Computed values

harmonic transition-state theory on RPBE//rev-vdW-DF2 gives *AlClI → *AlCl + *I on the Al/Rh-terminated RhAl(110) facet (remark: a pose with a barely broken bond is lower; DFT didn't follow the whole path) a log10(k$_f$/s⁻¹) at 200 °C of 11.9, a log10(k$_f$/s⁻¹) at 300 °C of 12.0 and a log10(k$_f$/s⁻¹) at 400 °C of 12.0.

harmonic transition-state theory on optB88-vdW//rev-vdW-DF2 gives the reaction PFO* → PF* + O* on Rh(111) (remark: the same calculation in rev-vdW-DF2 missed its lab check on barriers) a log10(k$_f$/s⁻¹) at 200 °C of -1.3, a log10(k$_f$/s⁻¹) at 300 °C of 1.2, a log10(k$_f$/s⁻¹) at 400 °C of 2.9 and a 300 °C reverse rate constant per site at unit coverages, log10(k/s⁻¹) of 2.1.

harmonic transition-state theory on r²SCAN+rVV10//rev-vdW-DF2 predicts that the reaction Ir(acac)3* → Ir(CH3C(O)CC(CH3)O)(acac)2* + H* on Ir(111) precovered with 23.6 B per nm² (1.61 nm² cell, acac: acetylacetonate) (remark: the same calculation in rev-vdW-DF2 missed its lab check on clean surfaces' barriers; the search may have missed a lower arrangement of the layer) has a log10(k$_f$/s⁻¹) at 200 °C of -3.2, a log10(k$_f$/s⁻¹) at 300 °C of -0.4, a log10(k$_f$/s⁻¹) at 400 °C of 1.7 and a log10 of the fraction of gas-phase collisions with the surface that lead to reaction at 300 °C of -4.4.

harmonic transition-state theory on optB88-vdW//rev-vdW-DF2 gives Co(CH$_3$N(CH$_2$)CH$_2$CH$_2$N(CH$_3$)CH$_3$)* → Co* + CH$_3$N(CH$_2$)CH$_2$CH$_2$N(CH$_3$)CH$_3$* on the Si-terminated CoSi$_2$(111) surface (remark: the same calculation in rev-vdW-DF2 missed its lab check on barriers) a log10(k$_f$/s⁻¹) at 200 °C of 3.9, a log10(k$_f$/s⁻¹) at 300 °C of 5.5, a log10(k$_f$/s⁻¹) at 400 °C of 6.7 and a 300 °C reverse rate constant per site at unit coverages, log10(k/s⁻¹) of 9.1.

harmonic transition-state theory on rev-vdW-DF2 gives WOF$_4$* + BH$_2$* → WOF$_3$* + BH$_2$F* on W(110) (remark: this method missed its lab check on barriers) a log10 of the forward rate constant in site⁻¹ s⁻¹ at 200 °C and unit coverages of 4.1, a log10 of the forward rate constant in site⁻¹ s⁻¹ at 300 °C and unit coverages of 5.6, a log10 of the forward rate constant in site⁻¹ s⁻¹ at 400 °C and unit coverages of 6.6 and a 300 °C reverse rate constant per site at unit coverages, log10(k/s⁻¹) of 1.2.

harmonic transition-state theory on rev-vdW-DF2 gives NH$_3$(ads) → NH$_2$(ads) + H(ads) on the Ru(0001) surface (remark: this method missed its lab check on barriers) a log10(k$_f$/s⁻¹) at 200 °C of 1.0, a log10(k$_f$/s⁻¹) at 300 °C of 3.0, a log10(k$_f$/s⁻¹) at 400 °C of 4.4, a 300 °C reverse rate constant per site at unit coverages, log10(k/s⁻¹) of 1.2 and a log10 of the fraction of gas-phase collisions with the surface that lead to reaction at 300 °C of -2.7.

harmonic transition-state theory on RPBE//rev-vdW-DF2 predicts that *TaBr$_5$ → *TaBr$_4$ + *Br on Al$_3$Ta(110) (Al-terminated) (remark: the program warned about an electronic state) has a log10(k$_f$/s⁻¹) at 200 °C of 10.3, a log10(k$_f$/s⁻¹) at 300 °C of 10.6, a log10(k$_f$/s⁻¹) at 400 °C of 10.9, a 300 °C reverse rate constant per site at unit coverages, log10(k/s⁻¹) of -0.1 and a log10 of the fraction of gas-phase collisions with the surface that lead to reaction at 300 °C of -0.1.

harmonic transition-state theory on RPBE//rev-vdW-DF2 gives the reaction Mo(C6H6)* → Mo* + C6H6* on Mo(110) precovered with 4.5 CN per nm² (in-plane cell area 1.12 nm²) (remark: the layer rearranges into a higher form than its reference, and a lower one may exist; only an estimate, as no saddle converged) a log10(k$_f$/s⁻¹) at 200 °C of -16.7, a log10(k$_f$/s⁻¹) at 300 °C of -11.5, a log10(k$_f$/s⁻¹) at 400 °C of -7.9 and a 300 °C reverse rate constant per site at unit coverages, log10(k/s⁻¹) of -1.0.

harmonic transition-state theory on RPBE//rev-vdW-DF2 gives the reaction CH2NH2* → CH2* + NH2* on Si/Ti-terminated C54-TiSi2(131) (axes a < b < c) a log10(k$_f$/s⁻¹) at 200 °C of 4.1, a log10(k$_f$/s⁻¹) at 300 °C of 5.7, a log10(k$_f$/s⁻¹) at 400 °C of 6.9 and a 300 °C reverse rate constant per site at unit coverages, log10(k/s⁻¹) of -0.7.

harmonic transition-state theory on rev-vdW-DF2 gives CH$_3$OH(ads) → CH$_3$O(ads) + H(ads) on the Co(0001) surface (remark: this method missed its lab check on barriers) a log10(k$_f$/s⁻¹) at 200 °C of 6.4, a log10(k$_f$/s⁻¹) at 300 °C of 7.6, a log10(k$_f$/s⁻¹) at 400 °C of 8.4, a 300 °C reverse rate constant per site at unit coverages, log10(k/s⁻¹) of 0.7 and a log10 of the fraction of gas-phase collisions with the surface that lead to reaction at 300 °C of -3.7.

harmonic transition-state theory on rev-vdW-DF2 gives the reaction MoBr* + H* → Mo* + HBr* on Si-terminated Mo5Si3(110) (remark: this method missed its lab check on barriers; the saddle is mainly another motion than the bond's breaking) a log10 of the forward rate constant in site⁻¹ s⁻¹ at 200 °C and unit coverages of -12.9, a log10 of the forward rate constant in site⁻¹ s⁻¹ at 300 °C and unit coverages of -8.1, a log10 of the forward rate constant in site⁻¹ s⁻¹ at 400 °C and unit coverages of -4.7 and a 300 °C reverse rate constant per site at unit coverages, log10(k/s⁻¹) of 12.5.

harmonic transition-state theory on optB88-vdW//rev-vdW-DF2 gives the reaction Ru(dmbd)(CO)* → Ru(CO)* + dmbd* on Ru/Si-terminated CsCl-type RuSi(110) (dmbd: 2,3-dimethylbutadiene) (remark: the same calculation in rev-vdW-DF2 missed its lab check on barriers) a log10(k$_f$/s⁻¹) at 200 °C of -4.1, a log10(k$_f$/s⁻¹) at 300 °C of -0.8, a log10(k$_f$/s⁻¹) at 400 °C of 1.5 and a 300 °C reverse rate constant per site at unit coverages, log10(k/s⁻¹) of 8.4.

harmonic transition-state theory on r²SCAN+rVV10//rev-vdW-DF2 gives the Langmuir–Hinshelwood step Ta(CH$_3$O)* + H* → Ta* + CH$_3$OH* on Si-terminated TaSi$_2$(10-12) (remark: the same calculation in rev-vdW-DF2 missed its lab check on barriers; the saddle is only one stage's, and another may be higher; DFT didn't follow the whole path) a log10 of the forward rate constant in site⁻¹ s⁻¹ at 200 °C and unit coverages of -15.4, a log10 of the forward rate constant in site⁻¹ s⁻¹ at 300 °C and unit coverages of -10.5, a log10 of the forward rate constant in site⁻¹ s⁻¹ at 400 °C and unit coverages of -7.1 and a 300 °C reverse rate constant per site at unit coverages, log10(k/s⁻¹) of 11.9.

harmonic transition-state theory on optB88-vdW//rev-vdW-DF2 predicts that the reaction SiHI2* → SiI2* + H* on Si-terminated ZrSi2(021) (axes c < a < b) (remark: the same calculation in rev-vdW-DF2 missed its lab check on barriers) has a log10(k$_f$/s⁻¹) at 200 °C of 8.1, a log10(k$_f$/s⁻¹) at 300 °C of 8.9, a log10(k$_f$/s⁻¹) at 400 °C of 9.5 and a 300 °C reverse rate constant per site at unit coverages, log10(k/s⁻¹) of 5.3.

harmonic transition-state theory on RPBE//rev-vdW-DF2 predicts that SiIN(CH$_3$)$_2$* dissociation to SiN(CH$_3$)$_2$* + I* over Si-terminated HfSi(210) (lattice constants b < c < a) (remark: no saddle was found on the path) has a log10(k$_f$/s⁻¹) at 200 °C of 11.5, a log10(k$_f$/s⁻¹) at 300 °C of 11.8, a log10(k$_f$/s⁻¹) at 400 °C of 12.1 and a 300 °C reverse rate constant per site at unit coverages, log10(k/s⁻¹) of 9.5.

harmonic transition-state theory on r²SCAN+rVV10//rev-vdW-DF2 gives the formation of 2 O* from O$_2$* on the Si-terminated (112) facet of tetragonal MoSi$_2$ initially covered by 12.1 O adatoms per nm² (in-plane cell area 1.24 nm²) (remark: the same calculation in rev-vdW-DF2 missed its lab check on clean surfaces' barriers; the surface itself rearranges; it may split as it lands; the layer has a lower arrangement that the search missed; the layer rearranges into a higher form than its reference, and a lower one may exist; may include a further rebuilding of the surface; the path may rise further; only an estimate, as no saddle converged) a log10(k$_f$/s⁻¹) at 200 °C of 5.3, a log10(k$_f$/s⁻¹) at 300 °C of 6.7 and a log10(k$_f$/s⁻¹) at 400 °C of 7.7.

harmonic transition-state theory on r²SCAN+rVV10//rev-vdW-DF2 gives *Al(Me-amd)I → *AlI + *Me-amd on NiAl(110) (Al/Ni termination) (Me-amd: N,N'-dimethylacetamidinate) (remark: the same calculation in rev-vdW-DF2 missed its lab check on barriers; only an estimate, as no saddle converged) a log10(k$_f$/s⁻¹) at 200 °C of 5.9, a log10(k$_f$/s⁻¹) at 300 °C of 6.9, a log10(k$_f$/s⁻¹) at 400 °C of 7.5 and a 300 °C reverse rate constant per site at unit coverages, log10(k/s⁻¹) of 12.3.

harmonic transition-state theory on optB88-vdW//rev-vdW-DF2 predicts that the elementary step Ta(CH$_3$O)$_2$N* → Ta(CH$_3$O)$_2$* + N* over the nitrogen-terminated (10-11) facet of ε-phase TaN (remark: the same calculation in rev-vdW-DF2 missed its lab check on barriers) has a log10(k$_f$/s⁻¹) at 200 °C of -2.1, a log10(k$_f$/s⁻¹) at 300 °C of 0.6, a log10(k$_f$/s⁻¹) at 400 °C of 2.6 and a 300 °C reverse rate constant per site at unit coverages, log10(k/s⁻¹) of 9.6.

harmonic transition-state theory on RPBE//rev-vdW-DF2 gives *(CH$_3$)$_3$CNH$_2$ → *CH$_3$C(CH$_2$)(CH$_3$)NH$_2$ + *H on the N/Ti-terminated TiN(100) facet a log10(k$_f$/s⁻¹) at 200 °C of -3.7, a log10(k$_f$/s⁻¹) at 300 °C of -1.0, a log10(k$_f$/s⁻¹) at 400 °C of 0.9, a 300 °C reverse rate constant per site at unit coverages, log10(k/s⁻¹) of 7.1 and a log10 of the fraction of gas-phase collisions with the surface that lead to reaction at 300 °C of -17.9.

harmonic transition-state theory on RPBE//rev-vdW-DF2 gives the CO(a) → C(a) + O(a) step on a NbSi$_2$(10-12) slab with Si termination a log10(k$_f$/s⁻¹) at 200 °C of -3.0, a log10(k$_f$/s⁻¹) at 300 °C of -0.5, a log10(k$_f$/s⁻¹) at 400 °C of 1.3 and a log10 of the fraction of gas-phase collisions with the surface that lead to reaction at 300 °C of -7.7.

harmonic transition-state theory on rev-vdW-DF2 gives the surface reaction CH$_2$N* → CH$_2$* + N* on the Si-terminated IrSi(011) surface (axes b < a < c) (remark: this method missed its lab check on barriers) a log10(k$_f$/s⁻¹) at 200 °C of -7.7, a log10(k$_f$/s⁻¹) at 300 °C of -4.4, a log10(k$_f$/s⁻¹) at 400 °C of -2.0 and a 300 °C reverse rate constant per site at unit coverages, log10(k/s⁻¹) of 3.5.

harmonic transition-state theory on r²SCAN+rVV10//rev-vdW-DF2 gives the decomposition of adsorbed SiICH₃ to adsorbed SiCH₃ and adsorbed I on silicon-terminated TiSi(210) (indexed with b < c < a) (remark: the same calculation in rev-vdW-DF2 missed its lab check on barriers) a log10(k$_f$/s⁻¹) at 200 °C of 10.7, a log10(k$_f$/s⁻¹) at 300 °C of 11.1, a log10(k$_f$/s⁻¹) at 400 °C of 11.3 and a 300 °C reverse rate constant per site at unit coverages, log10(k/s⁻¹) of 13.0.

harmonic transition-state theory on r²SCAN+rVV10//rev-vdW-DF2 gives the reaction NiCp(NO)* → Ni(NO)* + (Cp)* on Ni-terminated δ-Ni2Si(100) (axes b < a < c) (remark: the same calculation in rev-vdW-DF2 missed its lab check on barriers) a log10(k$_f$/s⁻¹) at 200 °C of 0.5, a log10(k$_f$/s⁻¹) at 300 °C of 2.7, a log10(k$_f$/s⁻¹) at 400 °C of 4.3, a 300 °C reverse rate constant per site at unit coverages, log10(k/s⁻¹) of 3.9 and a log10 of the fraction of gas-phase collisions with the surface that lead to reaction at 300 °C of 0.0.

harmonic transition-state theory on r²SCAN+rVV10//rev-vdW-DF2 predicts that Ru(PF$_3$)$_4$(ads) → Ru(PF$_3$)$_3$(ads) + PF$_3$(ads) on RuAl(100) with Al termination (remark: the same calculation in rev-vdW-DF2 missed its lab check on barriers) has a log10(k$_f$/s⁻¹) at 200 °C of 0.1, a log10(k$_f$/s⁻¹) at 300 °C of 2.4 and a log10(k$_f$/s⁻¹) at 400 °C of 4.1.